With r2SCANh, we obtain for rhombohedral La<sub>2</sub>YScO<sub>6</sub> (lanthanum yttrium scandium oxide) (R3, no. 146) a volume of 15.1 Å³/atom.
With r2SCAN+SOC, we obtain for orthorhombic Ca<sub>2</sub>Ir<sub>3</sub>PtSi<sub>4</sub> (calcium iridium platinum silicide) (C222, no. 21) a density of states within about 0.4 eV of the Fermi level of 0.428 states/eV per atom.
With SevenNet-l3i5 (machine-learned potential), we obtain for Sn substituting for Bi in Pt2BiSe3 (R-3m) (1 in 4) (remark: doubtful: it includes the strain energy of another functional's geometry) a substitution energy of -0.39 eV.
With LDA, we obtain for the (010) face of monoclinic MgY<sub>2</sub>Te<sub>4</sub> (magnesium yttrium telluride) (C2/m, no. 12) (6.4-Å-thick slab) an electron affinity of 4.06 eV.
Calculations on the (100) face of tetragonal SrPtAuSn<sub>2</sub> intermetallic (P4/nmm, no. 129) (9.4-Å-thick slab) with r2SCAN+rVV10 yield a work function of 4.06 eV.
With PBEsol, we obtain for Au<sub>Mn</sub> in thortveitite-type Mn<sub>2</sub>P<sub>2</sub>O<sub>7</sub> (1/8 substitution) (remark: not the ground state) a net spin moment of the cell of 34 μB and a largest spin moment on one atom of 4.272 μB.
Calculations on a sheet of CaMgSbI (R-3m) (1 layer) with r2SCAN+D3(BJ) yield a cleavage energy of 0.18 J/m2.
With HSE06, we obtain for a (001) film of Au3Cu2 (about 13 Å thick ({111} on the underlying tetragonal axes), with Pd for the outermost Au) a calculated band gap of 0.00 eV.
With PBEsol, we obtain for Cu2SiSeTe2 (Cmc21) a bulk modulus of 64 GPa.
Calculations on MoCo2Ni (I-4m2) with PET-OMat-S (machine-learned potential) yield an elastic constant C44 of 145.9 GPa, a Poisson's ratio (Hill average) of 0.291, a longitudinal speed of sound in a polycrystal of 6.087 km/s, a transverse speed of sound in a polycrystal of 3.304 km/s and an elastic Debye temperature of 483.8 K.
Calculations on the (100) surface of GdFe2B2 (I4/mmm) (3.6 Å film) with HSE06 yield a net moment of 2.49 μB/atom.
With r2SCAN, we obtain for the (11-20) face of rhombohedral PtAgCu<sub>2</sub> intermetallic (R-3m, no. 166) (5.4-Å-thick slab) a mean distance to the nearest neighbour of 2.553 Å, a distance between the film's outermost nuclei of 4.230 Å and a shortest distance between two atoms of 2.460 Å.
Calculations on Ca<sub>i</sub><sup>0</sup> in tetragonal ordered CaPt<sub>2</sub>Ga<sub>1.5</sub>Al<sub>0.5</sub> (P-4m2, no. 115) (30-atom host supercell) with r2SCAN yield a largest shift of a host atom of 1.071 Å.
With HSE06, we obtain for a slab cut parallel to the (10-10) plane of Sc<sub>3</sub>Pt<sub>2</sub> intermetallic (~12 Å thick, outermost Pt replaced by Ag) a calculated band gap of 0.00 eV.
Calculations on tetragonal RhPt<sub>2</sub>CuAl<sub>8</sub> intermetallic (P422, no. 89) with MS1 yield a density of states within about 0.4 eV of the Fermi level of 0.392 states/eV per atom.
With HSE06, we obtain for Ru<sub>Ir</sub> (site 1 of 3) in monoclinic Ir<sub>3</sub>PtGe<sub>4</sub> (iridium platinum germanide) (Pm, no. 6) (1/12 substitution) a substitution energy of 0.48 eV.